{"compound": "C20H10O2", "space_group": "C2/c, no. 15", "method": "r2SCAN+rVV10", "average volume per atom [Å³/atom]": 9.5}
{"compound": "Ir3Nb2Hf3", "space_group": "P63/mcm, no. 193", "method": "r²SCAN", "nearest-neighbour Nb–Nb distance [Å]": 2.62, "Nb–Ir nearest-neighbor distance [Å]": 2.76, "Hf–Ir nearest-neighbor distance [Å]": 2.81}